Simulation summary

Calculations on Pb_W in free-standing monolayer 2H-WSe2 with HSE06 hybrid DFT (remark: not checked against measurements) yield a defect formation energy at q = 0 with bulk fcc Pb and bcc W reservoirs of 5.75 eV.
Calculations on Zr_S in free-standing monolayer 2H-MoS2 with rev-vdW-DF2 (remark: not checked against measurements) yield a ΔH_f (q = 0) from hcp Zr and α-S of 2.24 eV.
Calculations on a single Si-for-B substitution adjacent to adsorbed atomic hydrogen in a monolayer of hexagonal BN in vacuum with r²SCAN+rVV10 (remark: depends on the cell's size; a lower bound, as the guest's own compounds aren't counted; not checked against measurements) yield a formation energy when neutral (B-rich, with Si from diamond-structure Si and H from H2 gas) of 1.19 eV and a formation energy when neutral (N-rich, with Si from diamond-structure Si and H from H2 gas) of -1.50 eV.